Computed values

## AsBaCdF (#129), cell parameters taken from BaCdPF
GGA-PBEsol results
mean nearest-neighbour distance: 2.672 angstrom
mean bond length between the As site and its 4 nearest neighbours: 2.743 angstrom

## BiInGa2O6 (R3), +3.6% shear strain between [1-100] and [0001]
GGA-PBE results
mean nearest-neighbour distance: 2.041 angstrom
shortest bond length from Ga to its first coordination sphere: 1.970 angstrom
longest Ga bond length in the first coordination shell: 2.153 angstrom

## SeTa4Te, freestanding sheet, uniaxial strain of +0.75% in the sheet plane, transverse to the shortest primitive vector
GGA-PBE results
mean nearest-neighbour distance: 2.821 angstrom
thickness d from the bottommost to the topmost atom: 7.534 angstrom
shortest bond length from Se to its first coordination sphere: 2.717 angstrom
longest Se bond length in the first coordination shell: 2.845 angstrom
in-plane strain perpendicular to the loading direction: -0.270 %

## Bi2GaIn (#123), (001) in-plane biaxial strain of +4.5%, no out-of-plane cell relaxation
GGA-PBE results
mean nearest-neighbour distance: 3.367 angstrom
shortest bond length from Bi to its first coordination sphere: 3.298 angstrom
longest Bi bond length in the first coordination shell: 4.215 angstrom

## Al2SeTe, freestanding sheet
GGA-PBE results
mean nearest-neighbour distance: 2.571 angstrom
thickness d from the bottommost to the topmost atom: 5.025 angstrom
a: 3.949 angstrom
mean bond length between the Al site and its 4 nearest neighbours: 2.587 angstrom

## HfO3Sr (#160), pressure: 10 GPa
GGA-PBEsol results
remark: doubtful
mean nearest-neighbour distance: 2.181 angstrom
shortest bond length from Sr to its first coordination sphere: 2.841 angstrom
longest Sr bond length in the first coordination shell: 2.866 angstrom

## GeSb2SeTe3 (#160), (0001) in-plane biaxial strain of -1.5%, no out-of-plane cell relaxation
rVV10 results
mean nearest-neighbour distance: 2.951 angstrom
shortest bond length from Sb to its first coordination sphere: 2.862 angstrom
longest Sb bond length in the first coordination shell: 3.208 angstrom

## S3Se5Sn4 (#8), cell parameters taken from W4S3Se5
PBE+D3(BJ) results
mean nearest-neighbour distance: 2.504 angstrom
mean bond length between the Sn site and its 6 nearest neighbours: 2.823 angstrom

## K2O4W (#12), (001) in-plane biaxial strain of +1.6%, no out-of-plane cell relaxation
GGA-PBEsol results
mean nearest-neighbour distance: 2.038 angstrom
shortest bond length from O to its first coordination sphere: 1.786 angstrom
longest O bond length in the first coordination shell: 1.787 angstrom

## Zn2PbGeO6 (R3), on the lattice of Zn2SnGeO6
GGA-PBE results
mean nearest-neighbour distance: 1.952 angstrom
mean bond length between the Pb site and its 6 nearest neighbours: 2.192 angstrom

## B4N3P (#166), [1-100], [11-20] shear strain component = +4.5%
r2SCAN+D3(BJ) results
mean nearest-neighbour distance: 1.499 angstrom
shortest bond length from B to its first coordination sphere: 1.438 angstrom
longest B bond length in the first coordination shell: 1.509 angstrom

## AuCuO (Cmme), on the lattice of AgCuO
GGA-PBEsol results
mean nearest-neighbour distance: 1.917 angstrom
mean bond length between the Au site and its 2 nearest neighbours: 2.085 angstrom

## tetragonal BaO3Ti, [110], [001] shear strain component = +1.8%
GGA-PBEsol results
remark: doubtful: the cells may differ in a second way, such as a distortion that only some of them made, so their differences needn't come from the stated change
mean nearest-neighbour distance: 2.055 angstrom
shortest bond length from Ti to its first coordination sphere: 1.849 angstrom
longest Ti bond length in the first coordination shell: 2.225 angstrom

## BiMg2N4V (#119), cell parameters taken from Mg2BiNbN4
GGA-PBEsol results
mean nearest-neighbour distance: 2.164 angstrom
mean bond length between the V site and its 6 nearest neighbours: 2.168 angstrom

## Co2NbRu (#25), +1% axial strain along [100] at fixed cross-section
GGA-PBEsol results
mean nearest-neighbour distance: 2.579 angstrom
shortest bond length from Nb to its first coordination sphere: 2.541 angstrom
longest Nb bond length in the first coordination shell: 2.679 angstrom

## Sr2MnO4 (I4/mmm), +2% uniaxial strain along [110], other dimensions held
r²SCAN results
mean nearest-neighbour distance: 2.094 angstrom
shortest bond length from O to its first coordination sphere: 1.913 angstrom
longest O bond length in the first coordination shell: 1.938 angstrom

## As4GaIn3 (#25), (001) in-plane biaxial strain of +2%, no out-of-plane cell relaxation
GGA-PBEsol results
mean nearest-neighbour distance: 2.585 angstrom
shortest bond length from Ga to its first coordination sphere: 2.508 angstrom
longest Ga bond length in the first coordination shell: 2.549 angstrom

## Au4CdGeLa2 (#166), (10-10) in-plane biaxial strain of +2.4%, no out-of-plane cell relaxation
GGA-PBEsol results
mean nearest-neighbour distance: 2.926 angstrom
shortest bond length from Au to its first coordination sphere: 2.862 angstrom
longest Au bond length in the first coordination shell: 3.679 angstrom

## Na2Se5Si2 (#63), (100) in-plane biaxial strain of -2.25%, no out-of-plane cell relaxation
GGA-PBEsol results
mean nearest-neighbour distance: 2.404 angstrom
shortest bond length from Na to its first coordination sphere: 2.917 angstrom
longest Na bond length in the first coordination shell: 3.090 angstrom

## CdO2Zn (#156), (0001) in-plane biaxial strain of +1.5%, no out-of-plane cell relaxation
GGA-PBE results
mean nearest-neighbour distance: 2.067 angstrom
shortest bond length from O to its first coordination sphere: 1.984 angstrom
longest O bond length in the first coordination shell: 2.256 angstrom

## NbMoSe2Te2, sheet, +3% biaxial strain in its plane
GGA-PBEsol results
mean nearest-neighbour distance: 2.627 angstrom
thickness d from the bottommost to the topmost atom: 3.882 angstrom
shortest bond length from Se to its first coordination sphere: 2.537 angstrom
longest Se bond length in the first coordination shell: 2.647 angstrom

## CHf4N4Ti (#160), +1.5% axial strain along [11-20] at fixed cross-section
GGA-PBE results
mean nearest-neighbour distance: 2.235 angstrom
shortest bond length from C to its first coordination sphere: 2.189 angstrom
longest C bond length in the first coordination shell: 2.260 angstrom

## Mg3Al4 (C2/m), +2% biaxial strain in the (001) plane, other dimensions held
LDA results
mean nearest-neighbour distance: 2.927 angstrom
shortest bond length from Al to its first coordination sphere: 2.910 angstrom
longest Al bond length in the first coordination shell: 3.188 angstrom

## MoS8Ta2Ti (#25), (010) in-plane biaxial strain of +1%, no out-of-plane cell relaxation
r2SCAN+D3(BJ) results
mean nearest-neighbour distance: 2.443 angstrom
shortest bond length from Ta to its first coordination sphere: 2.457 angstrom
longest Ta bond length in the first coordination shell: 2.486 angstrom